Simulation summary

SevenNet-l3i5 (machine-learned potential) run on Y2Sc2AlN5 (space group R3m) finished: lowest ω_opt(Γ) (< 0 if imaginary) = 91.28 1/cm
GGA-PBE run on tetragonal ordered Hf0.5Zr0.5Se2 (space group P-4m2, tetragonal) (remark: doubtful: the gap is so narrow that the bands may be inverted) finished: hole conductivity effective mass (directional harmonic mean) = 0.271 mₑ